Calculated properties

Task: estimate the r2SCAN+rVV10 result for the reaction Zr-O + CH3OH → Zr-OCH3 + H-O of one molecule with one Zr-O bond in glassy ZrO2 (at one 2.05 Å bond picked as typical, with the attacked Zr bonded to 6 O, and the leaving O to 3 Zr at angles of 99° and 125° to the bond, in the product) (remark: a learned potential made the glass; other bonds change too; the molecule splits at another bond first).
Answer: Bader charge of the attacked Zr 2.61 e, Bader charge of the leaving O -1.32 e, Bader charge of the molecule's O -1.22 e and Bader charge of the transferred H 0.64 e